Q: What does HSE06 give for Hf2ON2 (P3m1, No. 156)?
A: The volume per atom is 12 Å3/atom.

Q: What does r²SCAN give for Pt2CuZn intermetallic (I4/mmm, No. 139)?
A: The volume per atom is 14 Å3/atom.

Q: What does r²SCAN give for the cesium zinc oxide Cs2ZnO2 (I4/mmm, No. 139)?
A: The volume per atom is 27 Å3/atom.

Q: What does rev-vdW-DF2 give for Sr2TeI2 (P-3m1, No. 164)?
A: The volume per atom is 42 Å3/atom.